First-principles data

Formula & Symmetry & System & Method & Remark & Result \\
\hline
SnAs$_4$Se$_7$ & P$\bar{3}$m1 & - & r²SCAN+rVV10 & without LO-TO splitting & highest zone-center phonon frequency 245 cm⁻¹ \\
LuAlSi & I4$_1$md & lattice fixed to that of YAlSi & HSE06 & - & theoretical band gap 0.00 eV \\
Ag$_2$SnSe$_3$ & Imm2 & - & MS-B86bl & - & formation energy -0.17 eV per atom \\
MgAg$_2$GeS$_4$ & I$\bar{4}$2m & - & r²SCANh & - & theoretical smallest direct gap 1.996 eV \\